{"formula": "Sr2Au6Al", "sg": "#225", "xc": "r2SCAN", "volume-normalized absorption cross section of a small nanosphere in water (400–700 nm) [μm²/μm³]": 20, "volume-normalized absorption cross section of a small nanosphere in water (700–1350 nm) [μm²/μm³]": 4.5}
{"formula": "Co3Ni", "sg": "#187", "xc": "r2SCAN", "volume-normalized absorption cross section of a small nanosphere in water (400–700 nm) [μm²/μm³]": 11, "volume-normalized absorption cross section of a small nanosphere in water (700–1350 nm) [μm²/μm³]": 3.8}
{"formula": "BaCa2Zn2Ge2", "sg": "#166", "xc": "r2SCAN", "volume-normalized absorption cross section of a small nanosphere in water (400–700 nm) [μm²/μm³]": 12, "volume-normalized absorption cross section of a small nanosphere in water (700–1350 nm) [μm²/μm³]": 6.5}
{"formula": "Zr8Ti", "sg": "I4/mmm", "xc": "r2SCAN", "volume-normalized absorption cross section of a small nanosphere in water (400–700 nm) [μm²/μm³]": 15, "volume-normalized absorption cross section of a small nanosphere in water (700–1350 nm) [μm²/μm³]": 4.7}
{"formula": "CoRuP", "sg": "#216", "xc": "r2SCAN", "volume-normalized absorption cross section of a small nanosphere in water (400–700 nm) [μm²/μm³]": 20, "volume-normalized absorption cross section of a small nanosphere in water (700–1350 nm) [μm²/μm³]": 5.4}
{"formula": "Co2Pd3", "sg": "#166", "xc": "r2SCAN", "volume-normalized absorption cross section of a small nanosphere in water (400–700 nm) [μm²/μm³]": 14, "volume-normalized absorption cross section of a small nanosphere in water (700–1350 nm) [μm²/μm³]": 2.8}
{"formula": "Ba2Mg4AgIn3", "sg": "P-4m2", "xc": "r2SCAN", "volume-normalized absorption cross section of a small nanosphere in water (400–700 nm) [μm²/μm³]": 21, "volume-normalized absorption cross section of a small nanosphere in water (700–1350 nm) [μm²/μm³]": 6.4}
{"formula": "WRh2Zn2", "sg": "#65", "xc": "r2SCAN", "volume-normalized absorption cross section of a small nanosphere in water (400–700 nm) [μm²/μm³]": 11, "volume-normalized absorption cross section of a small nanosphere in water (700–1350 nm) [μm²/μm³]": 3.9}
{"formula": "Sc6MgAl5", "sg": "#65", "xc": "r2SCAN", "volume-normalized absorption cross section of a small nanosphere in water (400–700 nm) [μm²/μm³]": 15, "volume-normalized absorption cross section of a small nanosphere in water (700–1350 nm) [μm²/μm³]": 3.1}
{"formula": "C14 HfFe2", "xc": "r2SCAN", "volume-normalized absorption cross section of a small nanosphere in water (400–700 nm) [μm²/μm³]": 12, "volume-normalized absorption cross section of a small nanosphere in water (700–1350 nm) [μm²/μm³]": 3.7}
{"formula": "plutonium monosilicide", "sg": "#62", "xc": "r2SCAN", "volume-normalized absorption cross section of a small nanosphere in water (400–700 nm) [μm²/μm³]": 11, "volume-normalized absorption cross section of a small nanosphere in water (700–1350 nm) [μm²/μm³]": 5.2}
{"formula": "HfPdPtGa", "sg": "#216", "xc": "r2SCAN", "volume-normalized absorption cross section of a small nanosphere in water (400–700 nm) [μm²/μm³]": 20, "volume-normalized absorption cross section of a small nanosphere in water (700–1350 nm) [μm²/μm³]": 5.7}
{"formula": "Ca2MgBiN", "sg": "P4/mmm", "xc": "r2SCAN", "volume-normalized absorption cross section of a small nanosphere in water (400–700 nm) [μm²/μm³]": 5.3, "volume-normalized absorption cross section of a small nanosphere in water (700–1350 nm) [μm²/μm³]": 2.6}
{"formula": "EuCuGa3", "sg": "#107", "xc": "r2SCAN", "volume-normalized absorption cross section of a small nanosphere in water (400–700 nm) [μm²/μm³]": 16, "volume-normalized absorption cross section of a small nanosphere in water (700–1350 nm) [μm²/μm³]": 5.7}
{"formula": "CaAgTl", "sg": "P-6m2", "xc": "r2SCAN", "volume-normalized absorption cross section of a small nanosphere in water (400–700 nm) [μm²/μm³]": 29, "volume-normalized absorption cross section of a small nanosphere in water (700–1350 nm) [μm²/μm³]": 6.2}
{"formula": "BaPd2Ge2", "sg": "#63", "xc": "r2SCAN", "volume-normalized absorption cross section of a small nanosphere in water (400–700 nm) [μm²/μm³]": 20, "volume-normalized absorption cross section of a small nanosphere in water (700–1350 nm) [μm²/μm³]": 6.5}